{"formula": "As2TeSe2", "sg": "#12", "xc": "DFT-r2SCAN", "density ρ [g/cm3]": 5.24, "E_hull (compound itself excluded from the hull) [meV/atom]": 14, "cohesive energy per atom [eV/atom]": 2.70}
{"formula": "potassium strontium fluoride (K2SrF4)", "sg": "#122", "xc": "DFT-r2SCAN", "density ρ [g/cm3]": 3.57, "E_hull (compound itself excluded from the hull) [meV/atom]": 35, "cohesive energy per atom [eV/atom]": 4.46}
{"formula": "CdBe2Se3", "sg": "Cc", "xc": "r2SCAN+rVV10", "density ρ [g/cm3]": 5.03, "cohesive energy per atom [eV/atom]": 3.70}
{"formula": "cubic BAs", "sg": "F-43m", "xc": "r2SCAN+rVV10", "density ρ [g/cm3]": 5.23, "E_hull (compound itself excluded from the hull) [meV/atom]": 7, "cohesive energy per atom [eV/atom]": 4.80, "experiment": "density = 5.22 g/cm³ (zincblende, 300 K)"}
{"formula": "chalcopyrite CuBSe2", "sg": "I-42d", "xc": "DFT-r2SCAN", "density ρ [g/cm3]": 5.71, "E_hull (compound itself excluded from the hull) [meV/atom]": 42, "cohesive energy per atom [eV/atom]": 3.97}
{"formula": "ScI2Br", "sg": "#12", "xc": "r2SCAN+rVV10", "density ρ [g/cm3]": 4.34, "E_hull (compound itself excluded from the hull) [meV/atom]": 11, "cohesive energy per atom [eV/atom]": 3.75}
{"formula": "barium silver phosphide (BaAgP)", "sg": "#194", "xc": "DFT-r2SCAN", "density ρ [g/cm3]": 5.84, "E_hull (compound itself excluded from the hull) [meV/atom]": -64, "cohesive energy per atom [eV/atom]": 3.65}
{"formula": "HgSbAs", "sg": "I212121", "xc": "rev-vdW-DF2", "density ρ [g/cm3]": 7.64, "E_hull (compound itself excluded from the hull) [meV/atom]": 89, "Fermi-level density of states [per eV per atom]": 0.18}
{"formula": "TlGeS2", "sg": "#62", "xc": "r2SCAN+rVV10", "density ρ [g/cm3]": 5.58, "E_hull (compound itself excluded from the hull) [meV/atom]": -4, "cohesive energy per atom [eV/atom]": 3.61}
{"formula": "lithium cobalt boride (LiCo4B4)", "sg": "#86", "xc": "DFT-r2SCAN", "density ρ [g/cm3]": 5.60, "E_hull (compound itself excluded from the hull) [meV/atom]": 6, "cohesive energy per atom [eV/atom]": 5.28, "Fermi-level density of states [per eV per atom]": 0.32}
{"formula": "C5A3 (C5A3)", "xc": "DFT-r2SCAN", "density ρ [g/cm3]": 3.06, "E_hull (compound itself excluded from the hull) [meV/atom]": 0, "cohesive energy per atom [eV/atom]": 6.18, "experiment": "density = 3067 kg/m³, or 3.067 g/cm³ (X-ray density)"}
{"formula": "Hf-Zr-In compound Hf2Zr3In3", "sg": "#71", "xc": "DFT-r2SCAN", "density ρ [g/cm3]": 9.17, "E_hull (compound itself excluded from the hull) [meV/atom]": 5, "cohesive energy per atom [eV/atom]": 4.95, "Fermi-level density of states [per eV per atom]": 0.70}